Computed values

crystal & space group & system & functional & remark & result & expt. \\
\hline
ordered Zn$_{0.5}$Cd$_{0.5}$AlI$_4$ & P1, triclinic & - & HSE06+D3(BJ) & - & formation energy from the elements -0.94 eV per atom & - \\
CoGeN$_2$ & P6$_3$/mmc, hexagonal & - & vdW-DF2 & - & C33 356.3 GPa; C44 80.87 GPa; ν (Hill average) 0.278; polycrystalline longitudinal sound velocity 6.462 km/s; polycrystalline transverse sound velocity 3.582 km/s; Debye temperature Θ$_D$ from the average sound velocity 527.6 K & - \\
La$_6$IrO$_{12}$ & R$\bar{3}$, rhombohedral & ε = +2.4% along [0001], all other strain components zero & r2SCAN meta-GGA & without LO-TO splitting & highest-frequency Γ mode without LO–TO splitting 651 cm^-1 & - \\
BaInBO$_3$F$_2$ & P6$_3$/m, hexagonal & - & r²SCAN+D4 & doubtful & hole conductivity effective mass (directional harmonic mean) 2.937 m₀ & - \\
NbTi2AlB & P4/mmm & on the lattice of HfTi2AlB & r2SCAN meta-GGA & - & mean NN distance 2.342 Å; average distance from the Nb site to its 2 nearest neighbors 2.246 Å & - \\
IrNiSn$_4$ & P4/mmm, tetragonal & - & SevenNet-0 (machine-learned potential) & - & V/N 21.6 A^3/atom & - \\
ZnIn$_4$N$_4$S & R3m, rhombohedral & (0001) plane strained biaxially by +2%, remaining dimensions unchanged & r2SCAN meta-GGA & - & lowest ω$_{opt}$(Γ) (< 0 if imaginary) 45.58 cm^-1 & - \\
SnHfO$_3$ & R3m, rhombohedral & - & v2-sregTM & - & electron effective mass 0.39 m₀ & - \\
Tl$_3$SbS$_3$ & Cm, monoclinic & - & r2SCAN meta-GGA & - & formation energy from the elements -0.06 eV per atom & - \\
RbVSe$_2$ & I$\bar{4}$m2, tetragonal & - & r2SCAN meta-GGA & - & formation energy from the elements -1.09 eV per atom & - \\
ScRu3B2 & P6/mmm & - & r²SCAN+SOC & - & formation energy from the elements -0.48 eV per atom & - \\
Y$_2$ZnCo$_3$ & R$\bar{3}$m, rhombohedral & - & r2SCAN meta-GGA & doubtful: it relaxed to a cell whose proportions differ from the given one's by over 8% & lowest ω$_{opt}$(Γ) (< 0 if imaginary) 109.0 cm^-1 & - \\
rhombohedral LaFeO3 & R-3c & at 2.5 GPa & HISS & - & magnetic moment per atom 1.00 μB/atom & LaFeO3 (orthorhombic perovskite, Pnma) at ambient pressure: saturation moment per atom = 0.0088 μB (single crystal, in a saturating field, weak ferromagnetic moment of canted antiferromagnet) \\
ScRuNiIn & F$\bar{4}$3m, cubic & - & HSE06 hybrid DFT & - & C44 88.32 GPa; ν (Hill average) 0.289; polycrystalline longitudinal sound velocity 5.446 km/s; polycrystalline transverse sound velocity 2.967 km/s; Debye temperature Θ$_D$ from the average sound velocity 393.4 K & - \\
MnSi2 & P6222 & - & MACE-MPA-0 (machine-learned potential) & - & bulk elastic modulus 300 GPa & - \\
ordered NaMg$_{0.5}$Zn$_{0.5}$Sb$_{0.25}$As$_{0.75}$ & Fmm2, orthorhombic & - & AM05 & - & formation energy from the elements -0.31 eV per atom & - \\
Mg2CdHgZn2Te6 & P2 & - & r2SCAN meta-GGA & without LO-TO splitting & highest-frequency Γ mode without LO–TO splitting 264 cm^-1 & - \\
ZrRhPdCu & Pmmm & on the lattice of ZrRhPdAu & LDA (VWN) & - & computed band-gap energy 0.00 eV & - \\
Ca2MoCuN2 & Pmmm & - & r2SCAN meta-GGA & - & formation energy from the elements -0.38 eV per atom & - \\
YNi$_2$Zn & P6$_3$/mmc, hexagonal & - & r2SCAN meta-GGA & - & theoretical density 6.975 g/cm³; mean NN distance 2.501 Å; a-axis lattice constant 4.107 Å; c-axis lattice parameter 8.856 Å; average distance from the Zn site to its 6 nearest neighbors 2.426 Å & - \\
YCuGa5 & P4/mmm & - & vdW-DF-C09 & - & formation energy from the elements -0.35 eV per atom & - \\
ScBiO$_3$ & Cc, monoclinic & +3% (001) biaxial strain & HSE06 hybrid DFT & - & computed minimum vertical band gap 4.283 eV; strain energy 12.16 meV per atom; average of the two in-plane principal stresses (tension taken as positive) 4.526 GPa & - \\
GdSiO & C2/m & +2% uniaxial strain along [11-20] & r2SCAN meta-GGA & - & maximum zone-centre vibrational frequency of the computational cell 492.5 cm^-1; maximum site-projected spin moment 6.907 μB; strain energy 3.638 meV per atom; uniaxial stress σ (positive in tension) 3.262 GPa & - \\
Ba$_2$TiMn$_3$As$_4$O$_2$ & Fmmm, orthorhombic & - & DFT (PBEsol) & not the ground state & average distance from Mn to its 2 nearest neighbors 1.990 Å & - \\
AgMg$_2$GaS$_4$ & I$\bar{4}$2m, tetragonal & - & HSE06 hybrid DFT & - & hole conductivity effective mass (directional harmonic mean) 1.913 m₀ & - \\
Ba$_2$AgAs & Fm$\bar{3}$m, cubic & - & PBEsol+D3 & without LO-TO splitting & highest-frequency Γ mode without LO–TO splitting 109 cm^-1 & - \\
Ti$_6$PdAg & Pm$\bar{3}$, cubic & - & EAM (force field) & - & lowest ω$_{opt}$(Γ) (< 0 if imaginary) 74.76 cm^-1 & - \\
CsAu$_3$Se$_2$ & P$\bar{3}$m1, trigonal & - & r2SCAN meta-GGA & - & formation energy from the elements -0.54 eV per atom & - \\
Al$_2$Si$_2$O$_7$ & C2/m, monoclinic & - & r2SCAN meta-GGA & - & static dielectric constant 12.0 & - \\
CdMg2S2Se & R3m & at 4 GPa & PET-OMat-S+D3(BJ) (machine-learned potential) & without LO-TO splitting & highest-frequency Γ mode without LO–TO splitting 373 cm^-1 & - \\
GeO2 & Pa-3 & - & rigid-ion Morse (force field) & - & maximum zone-centre vibrational frequency of the computational cell 915.5 cm^-1 & - \\
Ta$_2$V$_2$WRu & P4mm, tetragonal & - & DFT-LDA & - & DOS within ~0.4 eV of E$_F$ 0.698 states/eV per atom & - \\